Calculated properties

1. a shorted capacitor of polar (Pca21) ZrO2 (001) between O-ended RuO2(100) electrodes, 8 cation planes thick, rutile RuO2 strained to fit the film, abrupt single-domain model, polarization counted from cubic fluorite, polarized from bottom to top, with one O moved from the film's outermost layer into the electrode at the bottom interface, one per 80 Å², neutral cell: r2SCAN+rVV10 (remark: this method missed its lab check; an electrode reconstructed; an energy is sensitive to spin; includes a change in the film far from the defect; the film's middle turned into the tetragonal phase) O transfer energy from the film into the electrode 4.83 eV